Computed values

- amorphous Al₂O₃ with 7.2 OH groups/nm², surface Al atom (bonded to 4 O; 3.0 Å below the adsorbate-free surface's top heavy atom) beside reacted ZrCp(NMe2)3 (turned into C11H24N3Zr (with H from the slab, on O)), adsorbed at an areal density of 0.45/nm²: r2SCAN+rVV10 (remark: one small patch, and a learned potential made the glass; the surface is metastable, as it has a lower form; other products may be lower) smallest bond length d(Al–O) 1.75 Å, d_max(Al–O) 1.80 Å